1. La₂Ge₂Te in R-3m: r2SCAN lowest optical phonon frequency at Γ (imaginary shown as negative) 84.55 cm^-1
2. AlGa₂NiIr₂Ti₃ in Amm2: SevenNet-0 (machine-learned potential) (remark: without LO-TO splitting) maximum zone-center phonon frequency (no LO-TO splitting) 275 cm^-1
3. scheelite-type scandium orthovanadate, under biaxial strain of -1.5% in the (001) plane: r2SCAN lowest optical phonon frequency at Γ (imaginary shown as negative) 178.4 cm^-1, direction-averaged optical dielectric constant 5.517, mean long-wavelength refractive index 2.349, birefringence (ne − no) -0.165
4. CsNaH2 in R3m: HSE06 (remark: without LO-TO splitting) maximum zone-center phonon frequency (no LO-TO splitting) 802 cm^-1